Simulation summary

hexagonal Zn2AuCa2P3 [P63/mmc, No. 194] by r2SCAN -> Bader volume averaged over Ca sites 13.5 Å3, Bader volume averaged over Au sites 24.1 Å3, Bader volume averaged over Zn sites 14.7 Å3, Bader volume averaged over P sites 26.3 Å3